Compound	Case	Theory	Remark	Hole Schottky barrier height with polarization pointing toward the interface [eV]
a shorted capacitor of polar (Pca21) HfO2 (001) between N-ended NbN(111) electrodes	8 cation planes thick, rock-salt NbN strained to fit the film, abrupt single-domain model, polarization counted from cubic fluorite	LDA on r2SCAN+rVV10 geometries	the same calculation in HSE06 missed its lab check; an electrode reconstructed	0.54